Computed values

According to hybrid DFT (HSE06), a monoclinic Pd₈Si₂S(110) slab (space group C2/m, monoclinic) (film 7.6 angstroms in thickness) (remark: doubtful: the cells may differ in a second way, such as a distortion that only some of them made, so their differences needn't come from the stated change) has a density of electronic states g(E) within roughly 0.2 eV on either side of the Fermi level of 0.311 states/eV per atom. At the DFT-PBEsol level, an orthorhombic HfPtSi₂(010) slab (space group Pmn2₁, orthorhombic) (film 11.4 angstroms in thickness) (remark: doubtful) shows a density of electronic states g(E) within roughly 0.2 eV on either side of the Fermi level of 0.368 states/eV per atom. At the DFT-PBEsol level, the (10-11) surface of AlB2-type TiB2 (space group P6/mmm) (12.1 Å film) shows a density of electronic states g(E) within roughly 0.2 eV on either side of the Fermi level of 0.249 states/eV per atom. At the hybrid DFT (HSE06) level, a hexagonal Nb₄AlC₂P(112̄0) slab (space group P6̄m2, hexagonal) (film 4.8 angstroms in thickness) shows a density of electronic states g(E) within roughly 0.2 eV on either side of the Fermi level of 0.431 states/eV per atom. At the DFT-PBEsol level, tetragonal ScAsTe (space group P4/nmm, tetragonal) shows a density of electronic states g(E) within roughly 0.2 eV on either side of the Fermi level of 0.352 states/eV per atom, an isotropic shear modulus μ (Hill approximation) of 44.04 GPa, a Young's modulus (Voigt–Reuss–Hill average) of 111.7 GPa, an elastic stiffness constant C11 of 145.7 GPa, an elastic stiffness constant C12 of 70.48 GPa and an elastic stiffness constant C13 of 44.38 GPa. At the hybrid DFT (HSE06) level, a tetragonal IrPt₄Ni₅(101) slab (space group P4/mmm, tetragonal) (film 10.6 angstroms in thickness) shows a density of electronic states g(E) within roughly 0.2 eV on either side of the Fermi level of 0.363 states/eV per atom, a spin polarization near the Fermi level of -12.00 % and a max. atomic spin moment ms of 1.436 μB. According to MS1, a tetragonal Rh₄InSn₆(001) slab (space group I4̄2m, tetragonal) (film 14.5 angstroms in thickness) (remark: doubtful) has a density of electronic states g(E) within roughly 0.2 eV on either side of the Fermi level of 0.363 states/eV per atom. At the DFT (r2SCAN) level, the (001) surface of Mn2VS4 (space group C2/m) (10.4 Å film) shows a density of electronic states g(E) within roughly 0.2 eV on either side of the Fermi level of 0.469 states/eV per atom, a spin polarization near the Fermi level of 99.80 % and a max. atomic spin moment ms of 4.167 μB. According to DFT (LDA), a (112̄0)-oriented film of Mg₂YAs₂ (thickness ≈ 11 Å, indices referred to the ordered cell, Cd substituted for the outermost Mg) has a density of electronic states g(E) within roughly 0.2 eV on either side of the Fermi level of 0.309 states/eV per atom. At the HSE03 level, a (110) film of Cs2TcBr6 (about 11 Å thick (on the ordered crystal's own axes)) (remark: doubtful: the run may have ended in a false, metastable or unconverged electronic or spin state) shows a density of electronic states g(E) within roughly 0.2 eV on either side of the Fermi level of 0.647 states/eV per atom. At the DFT-PBEsol level, orthorhombic Pt₃Ag₇ (space group Pmm2, orthorhombic) shows a density of electronic states g(E) within roughly 0.2 eV on either side of the Fermi level of 0.509 states/eV per atom, an isotropic shear modulus μ (Hill approximation) of 45.80 GPa, a Young's modulus (Voigt–Reuss–Hill average) of 125.3 GPa, a VRH Poisson's ratio of 0.368, a longitudinal sound velocity vl (polycrystalline) of 3.978 km/s and a shear sound speed (polycrystalline) of 1.816 km/s. At the hybrid DFT (HSE06) level, the (100) surface of CoAu2Zn5 (space group I4/mmm) (9.8 Å film) shows a density of electronic states g(E) within roughly 0.2 eV on either side of the Fermi level of 0.247 states/eV per atom. At the DFT-PBEsol level, an orthorhombic SrAuSn₂(001) slab (space group Cmcm, orthorhombic) (film 9.3 angstroms in thickness) shows a density of electronic states g(E) within roughly 0.2 eV on either side of the Fermi level of 0.457 states/eV per atom. At the DFT-PBEsol level, a (001) film of Ti3SiC (about 12 Å thick (on the ordered crystal's own axes)) shows a density of electronic states g(E) within roughly 0.2 eV on either side of the Fermi level of 0.855 states/eV per atom. According to TM, tetragonal CaAu₂Si₂ (space group I4/mmm, tetragonal) has a density of electronic states g(E) within roughly 0.2 eV on either side of the Fermi level of 0.275 states/eV per atom. According to HISS, a tetragonal Ti₅Ru₄Zn(101) slab (space group P4/mmm, tetragonal) (film 9.0 angstroms in thickness) has a density of electronic states g(E) within roughly 0.2 eV on either side of the Fermi level of 0.290 states/eV per atom.